Computed values

According to PBEsol, cubic intermetallic Ni₃Sn [#221] (using the Ni₃Ga cell parameters) has a net magnetic moment of 0.0 μB/atom.
At the r2SCAN level, rhombohedral intermetallic MnRu₂Ga [#166] shows a net magnetic moment of 0.0 μB/atom.